At the PET-OMat-S (machine-learned potential) level, MgScCoNi3 [#160] shows a shear modulus (Hill average) of 64.14 GPa, a Young's modulus (Hill average) of 165.3 GPa, a highest zone-centre vibration of the computed cell of 338.3 cm⁻¹, an energy of mixing from MgScNi4 and MgScCo4 in the F-43m structure of 23.88 meV/atom, a Poisson's ratio (Hill average) of 0.288 and a longitudinal speed of sound in a polycrystal of 5.842 km/s.